Computed values

K<sub>2</sub>MgSnO<sub>4</sub> [No. 29] | HSE06 | calculated band gap 4.42 eV
TeSe<sub>2</sub>O<sub>6</sub> [No. 14] | HSE06 | calculated band gap 2.92 eV
Ag<sub>3</sub>Sn<sub>2</sub>Si<sub>3</sub>P<sub>6</sub> [No. 217] | HSE06 | calculated least direct gap 0.51 eV
Ba<sub>2</sub>Cu<sub>5</sub>Si<sub>2</sub> [No. 63] | r2SCAN | formation energy -0.23 eV/atom